First-principles data

## orthorhombic La₂Rh₄Ga₃ (Cmce, #64)
r²SCAN results
atomic volume: 18.2 Å³/atom

## BaCu2Zn3 (P6/mmm), (20-21) surface
r2SCAN+rVV10 results
γ_surf: 0.94 J m⁻²

## YCu2Sb2 (P4/nmm), (100) surface
r²SCAN results
remark: perhaps lowered by a distortion
γ_surf: 0.36 J m⁻²

## rhombohedral LaYMg₆ (R3̄m, #166), (011̄8) slab
RPBE results
energy of oxygen adsorption with the revised Perdew–Burke–Ernzerhof (RPBE) functional: -2.33 eV

## EuY (P-3m1)
r²SCAN results
weighted surface energy γ̄ (Wulff shape): 0.729 J m⁻²
relative area of the most exposed facet family in the Wulff construction: 23 %
equilibrium morphology flatness: 1.18
elongation of the crystal's equilibrium form: 1
sphericity of the Wulff shape: 0.95
5 nm particle formation energy: 0.231 eV per atom

## monoclinic K₂CaPbO₄ (P2/m, #10)
HSE results
computed energy band gap: 2.61 eV

## orthorhombic SrRh₂Ga₂ (Fddd, #70)
GGA-PBEsol results
shear modulus of elasticity: 33 GPa
elastic modulus (E): 89 GPa

## monoclinic Mg₂Cd₂Te₃Se (C2, #5), (111̄) slab
HSE06, as a correction to r2SCAN+rVV10 results
HSE06 ionization potential: 6.14 eV
HSE06 electron affinity: 3.81 eV

## rhombohedral AuTi₅N₄ (R3̄m, #166), compare: mixture
GGA-PBEsol results
volume calculated with the PBEsol functional: 10.80 Å³/atom
E_f (PBEsol): -1.638 eV per atom

## Zr5Si3N (P63/mcm), (11-22) surface
the study of adsorption in HSE06 (starting from r2SCAN's structures) results
ΔE_O* (HSE06): -2.615 eV

## orthorhombic Li₂Ga₂GeS₆ (Fdd2, #43)
r²SCAN results
atomic volume: 21.8 Å³/atom

## Pd9Te4 (P21/c), (10-1) surface
r²SCAN results
γ_surf: 0.76 J m⁻²

## triclinic barium hexatitanate (BaTi₆O₁₃) (P1̄, #2)
r²SCAN results
ρ: 4.56 g/cm3
formation energy with respect to competing phases: 1 meV atom⁻¹
cohesive energy per atom: 6.72 eV per atom

## cubic SrPb₁₅Se₁₆ (Im3̄m, #229)
r2SCAN+rVV10 results
magnetic moment per atom: 0.00 Bohr magnetons per atom

## rhombohedral Ti₅Re₄Zn (R3̄m, #166)
r²SCAN results
atomic volume: 15.0 Å³/atom

## orthorhombic Sc₃ZrN₄ (Cmmm, #65)
r²SCAN results
enthalpy of formation: -2.17 eV per atom